First-principles data

[PBE] CaCdAsBr [Pmm2], under 2 GPa: lowest optical phonon at the zone centre (negative if imaginary) = 18.36 cm⁻¹
[MACE-MPA-0 (machine-learned potential)] TiMoH [Cm]: lowest optical phonon at the zone centre (negative if imaginary) = 147.5 cm⁻¹
[SevenNet-0 (machine-learned potential)] NaLiNb2S6 [R32]: lowest optical phonon at the zone centre (negative if imaginary) = -161.9 cm⁻¹
[r2SCAN] WHfSi2 [P-6m2], using the WTiSi2 cell parameters: lowest optical phonon at the zone centre (negative if imaginary) = 122.3 cm⁻¹
[PET-OMAD-S (machine-learned potential)] Ta2V2C3Si [R3m]: lowest optical phonon at the zone centre (negative if imaginary) = 74.86 cm⁻¹
[PBEsol] NaMgSb [P4/nmm]: lowest optical phonon at the zone centre (negative if imaginary) = 75.79 cm⁻¹
[PET-OMat-S (machine-learned potential)] Be3Mn [Pm-3m]: lowest optical phonon at the zone centre (negative if imaginary) = 448.5 cm⁻¹
[PBEsol] Cu2AuCl3 [P-3m1]: lowest optical phonon at the zone centre (negative if imaginary) = -68.02 cm⁻¹
[MACE-MPA-0 (machine-learned potential)] HfZr2SnO8 [Amm2]: lowest optical phonon at the zone centre (negative if imaginary) = -55.72 cm⁻¹
[PET-OMat-S (machine-learned potential)] ordered TiSi0.5Ge0.5 [Pmmm]: lowest optical phonon at the zone centre (negative if imaginary) = 87.13 cm⁻¹
[PET-OMat-S (machine-learned potential)] gallium(II) sulfide (GaS), 2D sheet: lowest optical phonon at the zone centre (negative if imaginary) = 68.15 cm⁻¹
[PBE] Pb2HfTiO6 [P4mm]: lowest optical phonon at the zone centre (negative if imaginary) = 42.67 cm⁻¹, mean electronic relative permittivity = 6.268, long-wavelength refractive index (mean over directions) = 2.504, birefringence (extraordinary less ordinary index) = -0.090
[rVV10] CoAgAl2 [P4/mmm], +2% uniaxial strain along [001]: lowest optical phonon at the zone centre (negative if imaginary) = 78.05 cm⁻¹
[GFN1-xTB (tight binding)] hcp silver: lowest optical phonon at the zone centre (negative if imaginary) = 64.15 cm⁻¹
[PBEsol] TeSe5 [P1]: lowest optical phonon at the zone centre (negative if imaginary) = 58.18 cm⁻¹
[SevenNet-0 (machine-learned potential)] ordered W0.5Mo0.5O3 [P21]: lowest optical phonon at the zone centre (negative if imaginary) = 40.91 cm⁻¹
[PET-MAD-S 1.6 (machine-learned potential)] Ta5Nb [P2/m]: lowest optical phonon at the zone centre (negative if imaginary) = 62.13 cm⁻¹
[PBEsol] PtMg2 [Fm-3m], on the lattice of PtIn2: lowest optical phonon at the zone centre (negative if imaginary) = 167.3 cm⁻¹
[PBE+D3(BJ)] 2H-SnS2 [P-3m1], +1.5% shear strain between [11-20] and [0001]: lowest optical phonon at the zone centre (negative if imaginary) = 199.7 cm⁻¹
[PBE] Cu3TeS3Cl [R3m], -0.8% biaxial strain in the (0001) plane: lowest optical phonon at the zone centre (negative if imaginary) = 48.42 cm⁻¹
[PBEsol] Y2Zr2O5Se2 [I4/mmm], at 4 GPa: lowest optical phonon at the zone centre (negative if imaginary) = 57.93 cm⁻¹, mean electronic relative permittivity = 6.084, long-wavelength refractive index (mean over directions) = 2.467
[PBE] α-molybdenum disilicide [I4/mmm], ε_[001] = -2.4%, uniaxial: lowest optical phonon at the zone centre (negative if imaginary) = 268.1 cm⁻¹
[PBEsol] LiGa3 [Pm-3m], on the lattice of LiAl3: lowest optical phonon at the zone centre (negative if imaginary) = 94.08 cm⁻¹
[PET-OMat-S (machine-learned potential)] RuNiAl2 [P4/mmm], ε_[001] = +0.8%, uniaxial: lowest optical phonon at the zone centre (negative if imaginary) = 160.2 cm⁻¹